Simulation summary

With GGA-PBEsol, we obtain for cubic AgCd2Pd (space group Fm-3m) (wavelength: 633, thickness: 10) a smallest eigenvalue of the plasma frequency tensor of 8.63 eV, a principal plasma energy ratio ħω_p,mid/ħω_p,max of 1, an optical reflectance for 633 nm light of 93 %, a −ε_1/ε_2 at 633 nm of 7.82, a lightness index L* of 87 and a color coordinate a* of 9.